1. 3C-silicon carbide (F-43m, #216), Rh dopant on a Si site (RhSi), 3C polytype, charge -1, spin 1, about Cs symmetry, nucleus: C with 3 Si at 1.84 to 1.87 Å and 1 Rh at 2.02 Å, 2.02 Å from the atom with the most spin, the higher in isotropic coupling's size of 2 such: HSE06 hybrid DFT (remark: the ground state is unsure) ¹³C hyperfine A-tensor eigenvalue closest to zero -0.39 MHz, A(¹³C) principal value (second largest in magnitude) -2.96 MHz, largest-magnitude principal value of the ¹³C hyperfine tensor 13.0 MHz, core polarisation term of the ¹³C isotropic HFCC -5.78 MHz